Simulation summary

* Hg<sub>6</sub>As<sub>3</sub>PCl<sub>4</sub> (P1, No. 1): rev-vdW-DF2 mixing energy relative to Hg<sub>3</sub>As<sub>2</sub>Cl<sub>2</sub> and Hg<sub>3</sub>P<sub>2</sub>Cl<sub>2</sub> in the P-1 structure 3.063 meV/atom